Computed values

Q: What does MACE-MPA-0 (machine-learned potential) give for the magnesium cadmium phosphide Mg2CdP2 (P-4m2, No. 115)?
A: The mean atomic volume is 20.0 Å³/atom.

Q: What does mBJ give for the hafnium zirconium oxide HfZrO4 (I-4m2, No. 119) (superlattice with 1/1 periodicity)?
A: The calculated energy band gap is 5.13 eV.

Task: estimate the PBE result for the cesium rubidium tin bromide CsRbSn2Br6 (P4/mmm, No. 123) (superlattice with 1/1 periodicity).
Answer: incompressibility 19 GPa

Q: What does PBE give for a 2D form of SnBiSbS4 (remark: doubtful: it includes the strain energy of another functional's geometry)?
A: The ΔEf is -0.32 eV/atom.